With rev-vdW-DF2, we obtain for an ordered monolayer of the sulfonic acid C4H10O3S (R-SO3H → RSO3* + ½ H2, R = butyl) on clean gold (111) surface (1-molecule cell, 4.58 molecules/nm²) (remark: this kind of calculation missed its lab check; without the herringbone reconstruction) a coating thickness t (highest atom of the surface before coating to highest atom of the monolayer, H ignored) of 7.2 Å. Calculations on an ordered monolayer of the phosphonic acid C18H39O3P (R-PO(OH)2 → RPO3H* + ½ H2, R = octadecyl) on clean palladium (111) surface (1-molecule cell, 3.81 molecules/nm²) with rev-vdW-DF2 (remark: this kind of calculation missed its lab check; r2SCAN+rVV10's magnetism here may be an artefact) yield a coating thickness t (highest atom of the surface before coating to highest atom of the monolayer, H ignored) of 18.1 Å. With rev-vdW-DF2, we obtain for an ordered monolayer of the carboxylic acid C9H18O2 (R-COOH → RCOO* + ½ H2, R = octyl) on bare Ru(10-10) (4.36 molecules per nm², 1 per cell) (remark: this kind of calculation missed its lab check) a coating thickness t (highest atom of the surface before coating to highest atom of the monolayer, H ignored) of 10.5 Å. With rev-vdW-DF2, we obtain for an ordered monolayer of the carboxylic acid C13H10O2 (R-COOH → RCOO* + ½ H2, R = biphenyl-4-yl) on bare Rh(111) (4.02 molecules per nm², 2 per cell) (remark: this kind of calculation missed its lab check) a coating thickness t (highest atom of the surface before coating to highest atom of the monolayer, H ignored) of 11.1 Å. With rev-vdW-DF2, we obtain for an ordered monolayer of the phosphonic acid C10H6F17O3P (R-PO(OH)2 → RPO3H* + H*, R = 1H,1H,2H,2H-perfluorodecyl, H* on a surface anion) on bare α-Al2O3(1-102) (2.74 molecules per nm², 2 per cell) (remark: this kind of calculation missed its lab check; protons moved, so the layer isn't quite the equation's product) a coating thickness t (highest atom of the surface before coating to highest atom of the monolayer, H ignored) of 12.8 Å.